Calculated properties

According to DFT-PBEsol, a film with its surfaces parallel to the (001) planes of LaAuIn (about 12 Å thick (on the ordered crystal's own axes)) has a DOS within ~0.2 eV of E_F of 0.754 states/eV per atom.
According to DFT (r2SCAN), the (10-10) surface of Ti6ZnAs2 (space group P-62m) (17.8 Å film) has a DOS within ~0.2 eV of E_F of 0.924 states/eV per atom.
According to DFT (LDA), a film with its surfaces parallel to the (11-20) planes of CaLa2P (about 8 Å thick (on the ordered crystal's own axes), with Mg for the outermost Ca) has a DOS within ~0.2 eV of E_F of 1.261 states/eV per atom.
According to DFT-PBEsol, the (1 0 0) face of RuWO5 (space group Pmma, orthorhombic) (7.7 Å film) has a DOS within ~0.2 eV of E_F of 0.395 states/eV per atom.
At the DFT (r2SCAN) level, the (1 0 0) face of Ag2GaAl6 (space group C2/m, monoclinic) (12.7 Å film) shows a DOS within ~0.2 eV of E_F of 0.427 states/eV per atom.
At the DFT-PBEsol level, the (1 1 0) face of TiNb2Mo3 (space group P4/mmm, tetragonal) (4.5 Å film) shows a DOS within ~0.2 eV of E_F of 1.513 states/eV per atom.
According to HISS, the (110) surface of V2MoAu (space group P4/mmm) (8.8 Å film) has a DOS within ~0.2 eV of E_F of 0.630 states/eV per atom.
At the DFT (LDA) level, TaPt2SSe5 (space group Cm, monoclinic) shows a DOS within ~0.2 eV of E_F of 0.428 states/eV per atom.
At the vdW-DF-cx level, the (1 0 0) face of RbMnSe2 (space group I-4m2, tetragonal) (5.9 Å film) (remark: doubtful) shows a DOS within ~0.2 eV of E_F of 0.574 states/eV per atom.
According to r2SCAN+SOC, the (1 0 0) face of TaWN (space group P4/nmm, tetragonal) (6.1 Å film) has a DOS within ~0.2 eV of E_F of 0.619 states/eV per atom.
According to DFT-PBEsol, the (1 0 0) face of Pd5Au2Te (space group I4/mmm, tetragonal) (10.2 Å film) has a DOS within ~0.2 eV of E_F of 0.778 states/eV per atom.
At the DFT (r2SCAN) level, a film with its surfaces parallel to the (110) planes of NbPd2 (about 9 Å thick, with Hf for the outermost Nb) shows a DOS within ~0.2 eV of E_F of 0.548 states/eV per atom.
According to mBEEF, the (0 1 0) face of Sc6Ir5Pt (space group Cmmm, orthorhombic) (6.6 Å film) has a DOS within ~0.2 eV of E_F of 0.540 states/eV per atom.
At the DFT-PBEsol level, the (10-10) face of CoAl3 (space group P-3m1, trigonal) (14.6 Å film) shows a DOS within ~0.2 eV of E_F of 0.593 states/eV per atom, a spin polarisation in the vicinity of the Fermi level of -7.37 % and a maximum atom-resolved spin moment of 0.647 μ_B.
At the hybrid DFT (HSE06) level, the (0 0 1) face of CaPdCd (space group Pnma, orthorhombic) (8.4 Å film) (remark: doubtful) shows a DOS within ~0.2 eV of E_F of 0.440 states/eV per atom.
According to hybrid DFT (HSE06), the (1 1 0) face of Sc4PS4 (space group I4/m, tetragonal) (5.8 Å film) has a DOS within ~0.2 eV of E_F of 0.412 states/eV per atom.
At the DFT (r2SCAN) level, a film with its surfaces parallel to the (10-11) planes of SrZn2 (about 14 Å thick) shows a DOS within ~0.2 eV of E_F of 0.770 states/eV per atom.
At the DFT-PBEsol level, the (1 1 0) face of Ca3Ga4Si2 (space group C2/m, monoclinic) (7.8 Å film) shows a DOS within ~0.2 eV of E_F of 0.519 states/eV per atom.
According to DFT (LDA), a (001) film of ScNiAl2 (about 13 Å thick) (remark: doubtful: the average over energy may be far from the value at the Fermi level itself, and can even change the other way) has a DOS within ~0.2 eV of E_F of 0.585 states/eV per atom.
At the DFT (LDA) level, the (1 0 1) face of Mg2TaPt3 (space group P4/mmm, tetragonal) (11.1 Å film) shows a DOS within ~0.2 eV of E_F of 0.456 states/eV per atom.
According to DFT (r2SCAN), LaPdCuSn2 (space group P21/m) has a DOS within ~0.2 eV of E_F of 0.424 states/eV per atom.
At the hybrid DFT (HSE06) level, the (10-10) face of Ni2Cu7 (space group P-31m, trigonal) (3.7 Å film) shows a DOS within ~0.2 eV of E_F of 0.223 states/eV per atom, a spin polarisation in the vicinity of the Fermi level of -3.29 % and a maximum atom-resolved spin moment of 1.000 μ_B.
At the r2SCAN+SOC level, the (1 1 0) face of Zr4Al (space group I4/m, tetragonal) (5.0 Å film) shows a DOS within ~0.2 eV of E_F of 1.322 states/eV per atom.
At the hybrid DFT (HSE06) level, the (001) surface of Zr2CuSi4 (space group Cmcm) (5.5 Å film) shows a DOS within ~0.2 eV of E_F of 0.428 states/eV per atom.
At the hybrid DFT (HSE06) level, a film with its surfaces parallel to the (100) planes of Co3Ga (about 7 Å thick, with In for the outermost Ga) (remark: doubtful: the cells may be in different spin or electronic states, so their differences needn't come from the stated change) shows a DOS within ~0.2 eV of E_F of 0.220 states/eV per atom, a spin polarisation in the vicinity of the Fermi level of 46.79 % and a maximum atom-resolved spin moment of 2.153 μ_B.
According to SG4, the (100) surface of LaRu2SiAs (space group I4mm) (6.3 Å film) has a DOS within ~0.2 eV of E_F of 0.815 states/eV per atom.
At the hybrid DFT (HSE06) level, the (110) surface of ZrCu2Ga (space group Fm-3m) (8.7 Å film) shows a DOS within ~0.2 eV of E_F of 0.300 states/eV per atom.
At the DFT-PBEsol level, Y2GeAs (space group Cmcm, orthorhombic) shows a DOS within ~0.2 eV of E_F of 0.334 states/eV per atom.
According to hybrid DFT (HSE06), the (0001) face of Ni3Sn-type La3Al (8.1 Å film) has a DOS within ~0.2 eV of E_F of 0.942 states/eV per atom.
At the DFT (r2SCAN) level, NiAs-type AlP (space group P63/mmc) shows a DOS within ~0.2 eV of E_F of 0.120 states/eV per atom.
At the DFT-PBEsol level, the (1 0 0) face of SrPdZnGe2 (space group I-4m2, tetragonal) (8.5 Å film) (remark: doubtful) shows a DOS within ~0.2 eV of E_F of 0.436 states/eV per atom.
At the DFT (r2SCAN) level, the (1 0 0) face of AuAg2 (space group Immm, orthorhombic) (10.0 Å film) (remark: doubtful) shows a DOS within ~0.2 eV of E_F of 0.218 states/eV per atom.